Calculated properties

Task: estimate the r²SCAN result for a (101)-oriented surface of lutetium tantalate (LuTaO<sub>4</sub>) (#88) (top layer O, then Lu).
Answer: surface energy γ 1.20 J m-2